First-principles data

Crystal, Space group, Case, Method, Remark, Result
Cu3VTe2Se2, Cmm2, holes, r²SCAN + spin-orbit coupling, "The undoped crystal's own electrons and holes change the coefficient by 10 μV/K or more up to 10¹⁸ per cm³ at 600 K and up to 10¹⁹ at 900 K, and the second set's often at heavier doping and lower temperature too. Those values hang on the gap, and on giving electrons and holes the same relaxation time. r2SCAN usually makes a gap too narrow", maximum PF/τ at 300 K with a Seebeck coefficient of at least 100 μV/K in magnitude 2.7 ×10¹⁰ W/(m K² s); maximum PF/τ at 600 K with a Seebeck coefficient of at least 100 μV/K in magnitude 24 ×10¹⁰ W/(m K² s)
Ti₂SnO₆, "P3̄1m, trigonal", mobile electrons, HSE06 + spin-orbit coupling, -, maximum power factor per unit relaxation time (PF/τ) at 300 K 7.5 ×10¹⁰ W/(m K² s); maximum power factor per unit relaxation time (PF/τ) at 600 K 20 ×10¹⁰ W/(m K² s); maximum power factor per unit relaxation time (PF/τ) at 900 K 38 ×10¹⁰ W/(m K² s)